Computed values

We ran PBE on Co2ZrSi2 (I4/mmm) (-1% biaxial strain in the (110) plane) and found that its D(E) averaged from about 0.2 eV below to about 0.2 eV above E_F is 0.530 states/eV per atom, its strain energy per atom is 3.494 meV per atom and its direction-averaged in-plane stress σ_ip (positive for tension) is -4.138 GPa.
When cubic ordered Sn0.5Ge0.5 (F-43m, No. 216) is calculated with r²SCAN, the D(E) averaged from about 0.2 eV below to about 0.2 eV above E_F is 0.015 states/eV per atom, the Voigt–Reuss–Hill shear modulus is 36.18 GPa, the isotropic Young's modulus in the Voigt–Reuss–Hill (VRH) scheme is 89.05 GPa, the total energy with respect to the P3m1 structure is -59.55 meV per atom, the isotropic Poisson ratio (VRH) is 0.231 and the empirically predicted hardness H_V is 5.463 GPa.
We ran GFN1-xTB (tight binding) on SiGe (P63/mmc) and found that its D(E) averaged from about 0.2 eV below to about 0.2 eV above E_F is 0.458 states/eV per atom, its mean Fermi velocity ⟨v_F⟩ is 6.481 10⁵ m/s, its Voigt–Reuss–Hill shear modulus is 36.61 GPa, its isotropic Young's modulus in the Voigt–Reuss–Hill (VRH) scheme is 98.34 GPa and its total energy with respect to the I-4m2 structure is 386.5 meV per atom.
We ran PBEsol on rhombohedral CuAlInO4 (R3m, No. 160) and found that its D(E) averaged from about 0.2 eV below to about 0.2 eV above E_F is 0.412 states/eV per atom, its DOS spin polarization near E_F is -80.96 % and its maximum local spin moment is 0.606 μ_B.
When Rb2Sn2O5 (P4/mmm) is calculated with LAK, the D(E) averaged from about 0.2 eV below to about 0.2 eV above E_F is 0.049 states/eV per atom.
When tetragonal ordered In0.5Ga0.5S (P4/mmm, No. 123) is calculated with SCAN, the D(E) averaged from about 0.2 eV below to about 0.2 eV above E_F is 0.334 states/eV per atom.
When orthorhombic ordered W0.5Mo0.5N (Pmm2, No. 25) is calculated with PBEsol, the D(E) averaged from about 0.2 eV below to about 0.2 eV above E_F is 0.508 states/eV per atom and the mean Fermi velocity ⟨v_F⟩ is 5.614 10⁵ m/s.
When FeNiB (Ima2) (+2.4% uniaxial strain along [010]) is calculated with r²SCAN, the D(E) averaged from about 0.2 eV below to about 0.2 eV above E_F is 0.516 states/eV per atom, the DOS spin polarization near E_F is -59.17 % and the maximum local spin moment is 2.465 μ_B.
When tetragonal ScSrB4C4 (P4/m, No. 83) (uniaxial strain ∥ [110]: -3%) is calculated with PBE+SOC, the D(E) averaged from about 0.2 eV below to about 0.2 eV above E_F is 0.111 states/eV per atom.
We ran PBE on Ti3CoSi4 (Pm) and found that its D(E) averaged from about 0.2 eV below to about 0.2 eV above E_F is 0.574 states/eV per atom.
When monoclinic NbTe2 ((001) biaxial strain, ε_∥ = +1.6%, ε_⊥ = 0) is calculated with optB88-vdW, the D(E) averaged from about 0.2 eV below to about 0.2 eV above E_F is 0.488 states/eV per atom, the strain energy per atom is 4.167 meV per atom and the direction-averaged in-plane stress σ_ip (positive for tension) is 1.359 GPa.
When tetragonal WRbAs2F (P4/mmm, No. 123) is calculated with optB86b-vdW, the D(E) averaged from about 0.2 eV below to about 0.2 eV above E_F is 0.570 states/eV per atom.
When fcc Pd (uniaxial strain ∥ [111]: -0.5%) is calculated with PBE, the D(E) averaged from about 0.2 eV below to about 0.2 eV above E_F is 2.243 states/eV per atom, the mean Fermi velocity ⟨v_F⟩ is 2.752 10⁵ m/s, the strain energy per atom is 0.184 meV per atom and the σ (uniaxial, tension positive) is -0.840 GPa.
We ran r²SCAN on eta carbide (Fe2C) and found that its D(E) averaged from about 0.2 eV below to about 0.2 eV above E_F is 0.597 states/eV per atom, its DOS spin polarization near E_F is -62.47 % and its maximum local spin moment is 2.003 μ_B.
When rhombohedral Mo3Co5 (R32, No. 155) is calculated with LDA (remark: doubtful), the D(E) averaged from about 0.2 eV below to about 0.2 eV above E_F is 1.261 states/eV per atom.
When trigonal V3Cr3C4 (P-3m1, No. 164) (at p = 5 GPa) is calculated with PBEsol, the D(E) averaged from about 0.2 eV below to about 0.2 eV above E_F is 0.747 states/eV per atom.
We ran PBEsol on tetragonal ZnPdSrGe2 (I-4m2, No. 119) (uniaxial strain ∥ [100]: -1.5%) and found that its D(E) averaged from about 0.2 eV below to about 0.2 eV above E_F is 0.325 states/eV per atom, its strain energy per atom is 1.545 meV per atom and its σ (uniaxial, tension positive) is -1.756 GPa.
When MoAg (Cmmm) is calculated with r²SCAN, the D(E) averaged from about 0.2 eV below to about 0.2 eV above E_F is 0.692 states/eV per atom and the mean Fermi velocity ⟨v_F⟩ is 5.676 10⁵ m/s.
When Hf2ZrCN2 (Imm2) is calculated with WC, the D(E) averaged from about 0.2 eV below to about 0.2 eV above E_F is 0.265 states/eV per atom.
We ran PBEsol on L11 CuNi (remark: doubtful) and found that its D(E) averaged from about 0.2 eV below to about 0.2 eV above E_F is 0.845 states/eV per atom.
We ran PBEsol on tetragonal CoMnAs (P4/nmm, No. 129) (remark: doubtful) and found that its D(E) averaged from about 0.2 eV below to about 0.2 eV above E_F is 0.342 states/eV per atom and its DOS spin polarization near E_F is -22.85 %.
We ran PBEsol on trigonal AlIn5Cu3 (P3m1, No. 156) and found that its D(E) averaged from about 0.2 eV below to about 0.2 eV above E_F is 0.331 states/eV per atom.
We ran PBE+D3(BJ) on HfTiPtSe6 (P3m1) (+1.5% biaxial strain in the (0001) plane) and found that its D(E) averaged from about 0.2 eV below to about 0.2 eV above E_F is 0.238 states/eV per atom, its strain energy per atom is 4.170 meV per atom and its direction-averaged in-plane stress σ_ip (positive for tension) is 2.114 GPa.
When cubic MgTa (Pm-3m, No. 221) is calculated with PBEsol, the D(E) averaged from about 0.2 eV below to about 0.2 eV above E_F is 0.997 states/eV per atom.
We ran revPBE on tetragonal ZnAgZrC2 (I-4m2, No. 119) ((001) biaxial strain, ε_∥ = -2.4%, ε_⊥ = 0) and found that its D(E) averaged from about 0.2 eV below to about 0.2 eV above E_F is 0.437 states/eV per atom, its strain energy per atom is 16.89 meV per atom and its direction-averaged in-plane stress σ_ip (positive for tension) is -5.833 GPa.
We ran LAK on rhombohedral Cr4TaC5 (R-3m, No. 166) (ISPIN = 1) and found that its D(E) averaged from about 0.2 eV below to about 0.2 eV above E_F is 0.762 states/eV per atom.
We ran PBEsol on SrTaNb2O6 (Amm2) (-1% biaxial strain in the (100) plane) and found that its D(E) averaged from about 0.2 eV below to about 0.2 eV above E_F is 0.391 states/eV per atom.
When rhombohedral WTaC2 (R-3m, No. 166) (uniaxial strain ∥ [0001]: +1.2%) is calculated with PBEsol, the D(E) averaged from about 0.2 eV below to about 0.2 eV above E_F is 0.380 states/eV per atom and the mean Fermi velocity ⟨v_F⟩ is 7.485 10⁵ m/s.
When orthorhombic TaSiCSn (Pmm2, No. 25) is calculated with r²SCAN (remark: doubtful), the D(E) averaged from about 0.2 eV below to about 0.2 eV above E_F is 0.497 states/eV per atom.
When cubic MoTi (Pm-3m, No. 221) is calculated with r2SCAN+rVV10, the D(E) averaged from about 0.2 eV below to about 0.2 eV above E_F is 1.716 states/eV per atom and the mean Fermi velocity ⟨v_F⟩ is 4.270 10⁵ m/s.
We ran PBEsol on WVS2Se2 (P3m1) and found that its D(E) averaged from about 0.2 eV below to about 0.2 eV above E_F is 0.432 states/eV per atom, its DOS spin polarization near E_F is -21.61 % and its maximum local spin moment is 0.404 μ_B.
When rhombohedral Ni2PdPt (R3m, No. 160) (in the unit cell of FePdNi2) is calculated with LDA, the D(E) averaged from about 0.2 eV below to about 0.2 eV above E_F is 1.523 states/eV per atom, the mean Fermi velocity ⟨v_F⟩ is 2.907 10⁵ m/s, the DOS spin polarization near E_F is -53.28 % and the maximum local spin moment is 0.692 μ_B.